crystal  symmetry  case  functional  remark  result
Ge3C  P-6m2, hexagonal  (11-20) facet, d_slab = 5.5 Å  DFT (PBE)  doubtful  density of states within about 0.2 eV of the Fermi level 0.221 states/eV per atom
CdSnSbBi  R3m  -  PET-MAD-S 1.6 (machine-learned potential)  -  bulk modulus 36 GPa
Ga4TeSeS2  P3m1  -  PBEsol+D3(BJ)  -  volume 23.1 Å³/atom
Al2PAs  R3m  (11-20) surface, 6.0 Å film  DFT (PBE)  -  electron affinity 5.08 eV